Computed values

1. Fe7Mn in I4/mmm: MACE-MPA-0 (machine-learned potential) minimum optical phonon frequency ω_min at the Γ point (imaginary modes negative) 162.5 cm^-1
2. M'-TaYO4, bismuth substituting for tantalum (BiTa), sublattice concentration 1/4: MACE-MPA-0+D3(BJ) (machine-learned potential) ΔE_sub 7.59 eV